monoclinic lanthanum dititanate, nitrogen at the oxygen position, 2a site at (0.27, 0.66, 0.59) / r2SCAN with HSE06 band edges / ZPL energy for electron capture by the 0 charge state: 2.78 eV / relaxation energy E_rel (electron capture, initial charge 0): 0.99 eV / average phonon energy ⟨ħω⟩ for electron trapping at a defect of charge 0: 61 meV / lower limit of the Huang-Rhys parameter for electron capture at q = 0: 16.2 / classical barrier height Eb for radiationless electron capture at defect charge 0: 0.82 eV / luminescence band maximum for radiative capture of an electron by the defect with charge 0: 1.79 eV
half-Heusler BiNiSc(100) slab (F-43m), outermost layer half a plane of Ni, subsurface ScBi / r2SCAN / E_surf: 1.33 J/m^2
wurtzite AlN (P63mc), Ca on Al's site next to a vacancy of N / PBE0 / (1+/2+) double donor level above the valence band: 1.89 eV / (0/1+) donor level above the valence band: 2.14 eV / (1-/0) acceptor level above the valence band: 4.99 eV / (2-/1-) double acceptor level above the valence band: 5.61 eV
β-silicon nitride (P63/m), complex formed by hafnium at the silicon position and a silicon monovacancy / HSE06 (remark: Hf_Si–v_Si(0) can rearrange into a lower defect; the host may rearrange around Hf_Si–v_Si(0); Hf_Si–v_Si can rearrange into a lower defect; shallow levels aren't counted) / highest stable charge state: 0 e
orthorhombic BPd3(001) slab (Pnma), outermost layer B, subsurface Pd / r2SCAN / E_surf: 1.48 J/m^2
triclinic magnesium pyrosulfate (P-1), carbon at the oxygen position, 2i site at (0.22, 0.52, 0.86), under the growth conditions most favorable for the defect / r2SCAN with HSE06 band edges / defect formation energy ΔHD,q (q = +2, EF = EV): -0.23 eV / defect formation energy ΔHD,q (q = +1, EF = EV): 1.55 eV / defect formation energy ΔHD,q (q = 0, EF = EV): 4.34 eV / defect formation energy ΔHD,q (q = -1, EF = EV): 8.76 eV / defect formation energy ΔHD,q (q = -2, EF = EV): 15.13 eV
trigonal Ag2S2Sr(0001) slab (P-3m1), outermost layer Ag, subsurface S / r2SCAN / outward relaxation of surface Ag atoms relative to the slab center: -0.35 Å
trigonal Pd2Se3Tl (P-3m1) / r2SCAN / average volume per atom: 23.6 Å3/atom
tetragonal BiIn2Se4 (P4/nnc), fluorine at the selenium position, in the growth environment that most promotes this defect / r2SCAN+rVV10 with HSE06 band edges / midgap formation energy: 0.95 eV
monoclinic Mn(C4H4N2)2(SeCN)2 (C2/m) / r2SCAN+rVV10 / calculated min. direct gap: 1.19 eV
stannite-type copper zinc germanium sulfide, aluminum at the zinc position, in the growth environment that most promotes this defect / r2SCAN with HSE06 band edges / defect formation energy ΔHD,q (q = +1, EF = EV): -0.17 eV
MnCo3Ga2 (P-3m1), (0001) surface, ending in half a plane of Ga over Co and Ga / r2SCAN / sphere-integrated magnetic moment of the topmost manganese atoms: 3.13 μ_B